Simulation summary

Calculations on trigonal Ga$_{2}$PSe in P-3m1, #164 with r2SCAN+rVV10 yield a shear elastic modulus of 27 GPa and a Young's modulus of elasticity of 68 GPa. Calculations on monoclinic ReGe$_{2}$ in C2/m, #12 with r2SCAN meta-GGA yield a shear elastic modulus of 104 GPa and a Young's modulus of elasticity of 259 GPa. Calculations on Sc2BS in R-3m with r2SCAN meta-GGA yield a shear elastic modulus of 60 GPa and a Young's modulus of elasticity of 153 GPa. Calculations on Pt3Te4 in P-3m1 with r2SCAN+D4 yield a shear elastic modulus of 26 GPa and a Young's modulus of elasticity of 70 GPa.